La6GeTe3S2 (C2/m) | LDA | density of states within about 0.4 eV of the Fermi energy: 0.429 states/eV per atom
Sn3Pd2Ca3 (P-1, triclinic), neutral calcium-site vacancy (14-fold site), 32-atom supercell | GGA-PBEsol (remark: doubtful: the average over energy may be far from the value at the Fermi level itself, and can even change the other way) | density of states within about 0.4 eV of the Fermi energy: 0.452 states/eV per atom
Ga8P7As (P3m1) | r²SCAN-L | computed widest band gap in the vicinity of the Fermi level: 1.310 eV | computed energy gap between occupied and unoccupied states: 1.310 eV
D019 YMg3, neutral magnesium self-interstitial, 24-atom supercell | v2-sregTM | density of states within about 0.4 eV of the Fermi energy: 0.646 states/eV per atom
GaCuCa4 (I422, tetragonal) | TASK | density of states within about 0.4 eV of the Fermi energy: 0.735 states/eV per atom
Ba2IrGaN (P4/mmm), Cs substituting for Ba, 1 in 12 | GGA-PBEsol | energy of substitution: 1.8 eV
Cu3Nb4 (Cmmm, orthorhombic) | r²SCAN+D3(BJ)-ATM+SOC | density of states within about 0.4 eV of the Fermi energy: 0.851 states/eV per atom
ZnCaSi (P6_3/mmc, hexagonal), neutral silicon-site vacancy, 54-site supercell, all Δμ = 0 relative to the elemental phases | GGA-PBEsol | formation enthalpy: 2.2 eV
ordered Mg0.5Hg0.5S (P1, triclinic), substitutional zinc on the magnesium site (site 1 of 2), 1 out of 8 | r²SCAN+SOC (remark: doubtful: it includes the strain energy of another functional's geometry) | energy of substitution: 1.4 eV
GaY3Si3 (Imm2, orthorhombic), neutral gallium on the silicon site (3-fold site), 35-site supercell, all Δμ = 0 relative to the elemental phases | LDA (remark: doubtful: it includes the strain energy of another functional's geometry) | formation enthalpy: -0.1 eV
Ni3NbCa2As4 (C222, orthorhombic), substitutional lead on the arsenic site (site 3 of 3), 1 out of 12 | TM | density of states within about 0.4 eV of the Fermi energy: 0.494 states/eV per atom
(010) Au5Pd6Fe surface (Cmmm, orthorhombic), 17.9 Å thick film | HSE06 | WF: 5.2 eV
HoNaRb2F6 (I4/m, tetragonal), substitutional yttrium on the holmium site, 1 out of 4 | PBEsol0 | computed widest band gap in the vicinity of the Fermi level: 8.124 eV | computed energy gap between occupied and unoccupied states: 8.124 eV | total magnetic moment per cell: 12 μB | max. atomic spin moment ms: 3.927 μB
Sn2MnZr3Hf3 (P31m, trigonal), neutral tin self-interstitial, 27-atom supercell | HISS | density of states within about 0.4 eV of the Fermi energy: 0.446 states/eV per atom
Nb9TaZr (Cm, monoclinic) | WC | computed band-gap energy: 0.0 eV
Ca3EuP2Br2 (Pm) | MACE-MPA-0 (machine-learned potential) | shear sound speed (polycrystalline): 2.395 km/s | Debye temperature from elastic constants: 259.4 K
ZnNiPd2Sc4 (R-3m, rhombohedral), neutral nickel-site vacancy, 32-atom supercell | r²SCAN | density of states within about 0.4 eV of the Fermi energy: 0.689 states/eV per atom
Pt2IrZr (P4/mmm, tetragonal), substitutional hafnium on the zirconium site, 1 out of 8 | r²SCAN | a-axis length: 3.966 angstrom | unit-cell parameter c: 4.048 angstrom | avg. dopant–NN distance (12 neighbors): 2.818 angstrom | change in cell volume per atom: -0.141 %
BaZnIn3 (I4mm), neutral Ba vacancy, 25-atom cell, from the pure elements | HSE06 (remark: doubtful: it includes the strain energy of another functional's geometry) | formation enthalpy: 3.3 eV
(110) zircon-type thulium vanadate surface, 5.0 Å thick film | GAM (remark: doubtful: it includes the strain energy of another functional's geometry) | surface formation energy: 0.5 J m⁻²
(100) Ga2Pt2Ba surface (P4/nmm, tetragonal), 6.7 Å thick film | r²SCAN | surface formation energy: 0.8 J m⁻²
ordered Mo0.5W0.5PO4F (P-1, triclinic) | PET-OMat-S (machine-learned potential) | atomic volume: 14 Å³ per atom
MoWSnS6, neutral sulfur-site vacancy (next to 1 Sn and 2 W) in a sheet, 27-atom supercell | HSE12 (remark: doubtful: the k-mesh, or the interpolation on it, may be too coarse) | computed widest band gap in the vicinity of the Fermi level: 1.428 eV | computed energy gap between occupied and unoccupied states: 1.428 eV
Ti3GaC (Cmmm), neutral Ti interstitial, 30-atom cell, from the pure elements | SevenNet-0 (machine-learned potential) | formation enthalpy: 1.4 eV